First-principles data

We ran r2SCAN (VASP) on N substituting for Si at an extrinsic stacking fault (ESF) on (111) in cubic Si (elemental silicon) (Fd-3m) (charge state 0, with its electron or hole retained, as under heavy doping) (remark: not checked against measurements) and found that its E_seg at the site nearest the fault plane, negative for binding is -0.048 eV and its minimum segregation energy among sites near the fault, negative if attractive is -0.061 eV.

We ran r²SCAN on a Se dopant on an As site next to an As vacancy defect (SeAs–VAs) in GaAs (gallium(III) arsenide) (total magnetization (μB): 1 for q = +1, 0 for q = 0) (remark: one charge is never the lowest (negative U); such values missed their lab check) and found that its structural relaxation energy of the q = 0 state from the atomic positions of the q = +1 state is 0.32 eV.